Compound & System & Method & Remark & Result \\
\hline
β-Si₃N₄(0001) with respective NH₂ and NH surface densities of 6.0 and 6.0 nm⁻² & reaction N-H* + N-AlMe(OiPr)* → (N)2Al(OiPr)* + CH4 (later ligand exchange; following N-H* + AlMe2(OiPr) → N-AlMe(OiPr)* + CH4; the grafted Al is bonded to one N and two NH2 of the surface), lateral cell size 1.50 nm² & HSE06-D3(BJ)//r²SCAN+rVV10 & - & calculated thin-slab band gap including surface states before the reaction 4.31 eV; ε_HOMO of the starting slab relative to the vacuum level -5.18 eV; slab ε_LUMO referenced to the vacuum level (before reaction) -0.87 eV \\
hydroxylated (101) face of α-cristobalite (SiO₂) bearing 4.9 Q³ silanols per nm² & etch step (*O)3Si(CH3) + HF(g) + H2O(g) → (*O)3SiF + CH4(g) + H2O(g) (HF replacing CH3, with H2O as the proton's relay), 1.63 nm² slab model & HSE06-D3(BJ)//r²SCAN+rVV10 & other bonds change too & calculated electronic band gap of the thin slab model at the end of the step, including surface states, with any evolved gas removed 7.65 eV; slab HOMO energy vs. vacuum after reaction, with any gas-phase product removed -9.13 eV; slab LUMO energy vs. vacuum after reaction, with any gas-phase product removed -1.47 eV \\